Computed values

Calculations on F<sub>O</sub>-C<sub>O</sub> in cubic indium sesquioxide (charge 0, spin 1/2, about C1 symmetry, nucleus: In with 5 O at 2.18 to 2.21 Å and 1 C at 2.33 Å, 2.33 Å from the atom with the most spin) with PBEsol on HSE06 geometries (remark: this charge is never the stable one) yield a quadrupole coupling eQVzz/h of ¹¹⁵In of 150 MHz and a net spin on the atom (in its Voronoi cell) of 0.049 electrons.
Calculations on the point defect F<sub>i</sub> in indium gallium zinc oxide (InGaZnO<sub>4</sub>) (P2/m, No. 10) (Ga and Zn ordered in rows, charge +2, spin 3/2, about Cs symmetry, nucleus: In with 6 O at 2.14 to 2.25 Å, 7.38 Å from the atom with the most spin, mean of 2 alike) with PBEsol on HSE06 geometries (remark: the sign means little, as η is near 1) yield a quadrupole coupling eQVzz/h of ¹¹⁵In of 139 MHz.